Computed values

With PET-OMat-S (machine-learned potential), we obtain for trirutile copper(II) tantalate (under uniaxial strain of -4.5% in the [110] direction) an energy relative to the unstrained cell of 12.18 meV/atom and a uniaxial stress, positive in tension of -9.482 GPa.
Calculations on Sn5SiGe6 [P3m1] (-2% biaxial strain in the (0001) plane) with GFN1-xTB (tight binding) yield an energy relative to the unstrained cell of 7.959 meV/atom and a mean in-plane stress, positive in tension of -2.230 GPa.
Calculations on FeSi-type chromium monogermanide (-1% isotropic strain within the (001) plane) with MACE-MPA-0 (machine-learned potential) yield an energy relative to the unstrained cell of 2.512 meV/atom and a mean in-plane stress, positive in tension of -2.963 GPa.
With rev-vdW-DF2, we obtain for h-boron nitride ((0001) in-plane biaxial strain of -4.5%, no out-of-plane cell relaxation) an energy relative to the unstrained cell of 138.1 meV/atom and a mean in-plane stress, positive in tension of -60.77 GPa.
Calculations on Tl3AsSe3 [R3m] (+1.5% uniaxial strain along [1-100]) with TPSS yield an energy relative to the unstrained cell of 0.155 meV/atom and a uniaxial stress, positive in tension of 0.155 GPa.
With BEEF-vdW, we obtain for Ti2FeIr2CuGa2 [P-4m2] (-1.5% biaxial strain in the (001) plane) (remark: doubtful) an energy relative to the unstrained cell of 4.930 meV/atom and a mean in-plane stress, positive in tension of -3.447 GPa.
With GGA-PBEsol, we obtain for Bi2ScSeS3Cl [Cm, no. 8] (-0.75% isotropic strain within the (001) plane) (remark: doubtful: it relaxed to a cell whose proportions differ from the given one's by over 8%) an energy relative to the unstrained cell of 1.431 meV/atom and a mean in-plane stress, positive in tension of -1.016 GPa.
With DFT-LDA, we obtain for C4H6 [C2/m] (-1.5% biaxial strain in the (001) plane) an energy relative to the unstrained cell of 0.430 meV/atom and a mean in-plane stress, positive in tension of -0.629 GPa.